Simulation summary

At the hybrid DFT (HSE06) level, ordered Cs0.5Rb1.5Te (#115) shows a computed smallest direct gap of 2.616 eV and a hole mass (harmonic mean over directions) of 2.095 m_e.
At the GLLB-SC level, Se5S3 (#1) shows a computed smallest direct gap of 2.733 eV.
At the B1WC level, Al2B3N5 (#44) (ε_biax = +1% in the (001) plane) shows a computed smallest direct gap of 4.443 eV.
According to hybrid DFT (HSE06), ZrSiC2 (P63mc) (-0.75% biaxial strain in the (0001) plane) has a computed smallest direct gap of 1.578 eV, an energy relative to the unstrained cell of 1.676 meV/atom and a mean in-plane stress, positive in tension of -2.631 GPa.